We ran HSE on an N dangling bond (backed by two Al and one Ga) with added H near the interface of Si3N4 on the polar faces of Al0.25Ga0.75N (1.0 Å into the Al0.25Ga0.75N from interface 2, the N face, (000-1), of Al0.25Ga0.75N against Si3N4) (remark: one site in one model; shallow levels aren't counted; a lower structure may be missing) and found that its equilibrium defect charge state across the full band gap of Al0.25Ga0.75N is 0.00 e.